Computed values

1H-CaAlSi [P-6m2], (11-20) surface, 8.4 Å film by GGA-PBE → mean distance to the nearest neighbour 2.687 Å, distance between the film's outermost nuclei 6.765 Å, shortest distance between two atoms 2.419 Å
PbBi(110) [#123], 7.5 Å film by GGA-PBE → mean distance to the nearest neighbour 3.444 Å, distance between the film's outermost nuclei 4.847 Å, shortest distance between two atoms 3.411 Å
RbSn3, (0001)-cut slab, about 8 Å thick, with Li for the outermost Rb by GGA-PBEsol → mean distance to the nearest neighbour 2.940 Å, height between the outermost atoms 4.231 Å, distance from a replaced site to the nearest atom of the rest of the film 2.809 Å
A-type scandium oxide(0001), 11.1 Å film by GGA-PBEsol → mean distance to the nearest neighbour 2.101 Å, distance between the film's outermost nuclei 9.595 Å, shortest distance between two atoms 2.021 Å
PtNiCuAl3 [P4mm], (110) surface, 4.2 Å film by r²SCAN → mean distance to the nearest neighbour 2.483 Å, distance between the film's outermost nuclei 2.191 Å, shortest distance between two atoms 2.393 Å
Al4As3F3(010) [#8], 4.0 Å film by GGA-PBE → mean distance to the nearest neighbour 2.038 Å, distance between the film's outermost nuclei 3.020 Å, shortest distance between two atoms 1.693 Å
HfSeTe [#156], 2D sheet, 1 layer by PBE+D3(BJ) → mean distance to the nearest neighbour 2.738 Å, height between the outermost atoms 3.363 Å, lattice constant a 3.817 Å
SnP [I4mm], (110) surface, 5.4 Å film by GGA-PBEsol → mean distance to the nearest neighbour 2.640 Å, distance between the film's outermost nuclei 3.022 Å, shortest distance between two atoms 2.640 Å
Ge2SbInS5 [#156], 2D sheet, 2 layers by rVV10 → mean distance to the nearest neighbour 2.693 Å, height between the outermost atoms 28.15 Å, mean spacing of the layers 15.46 Å
PbSb2O6-type strontium metaantimonate(10-11) [#162], 14.0 Å film by GGA-PBEsol → mean distance to the nearest neighbour 2.041 Å, distance between the film's outermost nuclei 12.69 Å, shortest distance between two atoms 1.871 Å
TiSnSe4 [#31], 2D sheet, 4 layers by rVV10 → mean distance to the nearest neighbour 2.630 Å, height between the outermost atoms 21.49 Å, mean spacing of the layers 6.100 Å
Sc2Sb2SeTe5(010) [#8], 6.0 Å film by GGA-PBEsol → mean distance to the nearest neighbour 2.777 Å, distance between the film's outermost nuclei 7.804 Å, shortest distance between two atoms 2.567 Å